DFT results

1. HfO<sub>2</sub>(-111) (monoclinic, fluorinated, F coverage 18.3 nm⁻²), intact adsorbed AlMe2Cl, 0.76 nm⁻² coverage: r2SCAN on r2SCAN+rVV10 geometries (remark: the surface is metastable, as it has a lower form; a bond of the surface opens) adsorbate-induced VL shift vs. the surface before adsorption -0.01 eV